DFT results

hexagonal Pd6Ge2Sb (P-62m, hexagonal), (10-10) surface plane, 12.3 Å film / optB88-vdW / electronic DOS in a window of about ±0.2 eV centered on the Fermi energy 0.251 states/eV per atom
hexagonal UCuGa (P6_3/mmc, hexagonal), (10-10) surface plane, 11.9 Å film / LDA / magnetization M 0.70 μ_B/atom
orthorhombic MgCd3SeTe3 (Amm2, orthorhombic), neutral Se vacancy, 32-atom cell, from the pure elements / PBEsol+D3(BJ) (remark: doubtful: it includes the strain energy of another functional's geometry) / ΔEf 3.17 eV
monoclinic Ga3AlSeTe5 (Cm, monoclinic) / PBEsol / volume 29.9 Å^3/atom